DD-RSH-CAM gives a substitutional oxygen impurity at the arsenic site (O_As) in c-BAs a nearest-neighbor O-B distance (charge state +1) of 1.47 Å, a magnitude of the O displacement from its lattice site for defect charge +1 of 0.56 Å, a nearest-neighbor O-B distance (charge state 0) of 1.44 Å, a magnitude of the O displacement from its lattice site for defect charge 0 of 0.63 Å, a nearest-neighbor O-B distance (charge state -1) of 1.41 Å and a magnitude of the O displacement from its lattice site for defect charge -1 of 0.76 Å.